According to PET-OMAD-S (machine-learned potential), PdAsSe in P213 has a longitudinal wave velocity of the polycrystalline aggregate of 4.433 km/s, a transverse sound velocity vt of the polycrystalline aggregate of 2.165 km/s and a Debye characteristic temperature from elastic data of 272.5 K.